DFT results

BaZn3O4 [P3121] by r2SCAN+rVV10 => ΔH$_f$ -1.95 eV/atom
Mn$_2$FeNi$_4$Cd$_4$ [P4/mmm, tetragonal] by r²SCAN => ΔH$_f$ 0.12 eV/atom
Cu17SiP9 [I-4m2] by r²SCAN => ΔH$_f$ -0.10 eV/atom
CaIr$_2$Si [Cmcm, orthorhombic] by r²SCAN => ΔH$_f$ -0.54 eV/atom
Pd$_{33}$Se$_4$ [R3, rhombohedral] by r2SCAN+rVV10 => ΔH$_f$ -0.03 eV/atom
palladium selenite (PdSeO$_3$) [P2$_1$/m, monoclinic] by r2SCAN+rVV10 => ΔH$_f$ -0.70 eV/atom
Ag$_2$HgSiSeS$_3$ [Cm, monoclinic] by HSE => ΔH$_f$ -0.41 eV/atom
VMnCo3Si [R3m] by r²SCAN => ΔH$_f$ -0.29 eV/atom